Simulation summary

| crystal | space group | case | theory | result |
|---|---|---|---|---|
| NbOBrI2 | C2/m | (010) in-plane biaxial strain of +1% | rev-vdW-DF2 | reciprocal of the direction-averaged inverse hole effective mass 1.175 m_e; total energy per atom referenced to zero strain 0.453 meV per atom; average in-plane stress (tensile positive) 0.321 GPa |
| Fe5Ga | P4/mmm | - | PBEsol+DMFT | maximum long-time d-shell magnetic moment in the paramagnetic phase 1.999 Bohr magnetons; largest instantaneous d-shell magnetic moment 2.436 Bohr magnetons |
| Ti2N2Te | P-3m1 | - | hybrid DFT (HSE06) | computed E_g 0.00 eV |
| Bi8Te3 | R-3m | - | DFT (r2SCAN) | enthalpy of formation -0.12 eV per atom |